crystal; case; method; HOMO energy [eV]; LUMO energy (may be a diffuse state) [eV]; continuum solvation energy [kJ/mol]; dipole moment [D]
aqueous [Mg(NO3)(OH)(H2O)4]; "octahedral, singlet, ligand bound by 1 O; ligand, in any protonation state: nitrate"; ωB97M-V/SMD//B3LYP-D4 with no outer waters; -9.905; 0.579; -160.3; 5.89